{"compound": "InGaZnO4 in the R3m structure with 11.1% P occupancy of the Zn positions (dopant density 1.4×10²¹ cm⁻³)", "system": "crystal with Ga and Zn in separate layers, periodic array of neutral dopants, at the undoped r2SCAN lattice, lowest competing form, site symmetry m", "method": "DFT (r2SCAN)", "remark": "not checked against measurements", "energy relative to the preferred form with site symmetry m [eV]": 0.06, "average distance from P to its nearest neighbors [Å]": 1.561, "shortest bond length around P [Å]": 1.553, "d_max(P–NN) [Å]": 1.583, "deviation of the phosphorus position from the ideal site [Å]": 0.23}
{"compound": "GaN (P63mc) with F on 6.25% of the N sites (2.7×10²¹ cm⁻³)", "system": "periodic array of neutral dopants, at the undoped r2SCAN lattice, second-lowest competing form, site symmetry m", "method": "DFT (r2SCAN)", "remark": "not checked against measurements", "energy relative to the preferred form with site symmetry m [eV]": 0.19, "average distance from F to its nearest neighbors [Å]": 2.182, "shortest bond length around F [Å]": 1.879, "d_max(F–NN) [Å]": 2.455, "deviation of the fluorine position from the ideal site [Å]": 0.85}
{"compound": "2H-WS2:F (P63/mmc, 6.25% S-site substitution, [F] = 2.3×10²¹ cm⁻³)", "system": "bulk layered crystal, periodic array of neutral dopants, at the undoped r2SCAN+rVV10 lattice, a competing form, site symmetry 3m", "method": "r²SCAN+rVV10", "remark": "not checked against measurements", "energy relative to the preferred form with site symmetry m [eV]": 0.21, "average distance from F to its nearest neighbors [Å]": 2.299, "deviation of the fluorine position from the ideal site [Å]": 0.18, "total magnetization per dopant atom [Bohr magnetons]": 1}
{"compound": "P-4m2 Si3Ge with 1.9×10²⁰ N atoms/cm³ occupying 0.521% of the Si positions", "system": "ordered alloy, periodic array of neutral dopants, site beside 4 Si, at the undoped r2SCAN lattice, a competing form, site symmetry -42m", "method": "DFT (r2SCAN)", "remark": "not checked against measurements", "energy relative to the preferred form with site symmetry m [eV]": 0.38, "average distance from N to its nearest neighbors [Å]": 2.036, "deviation of the nitrogen position from the ideal site [Å]": 0.00}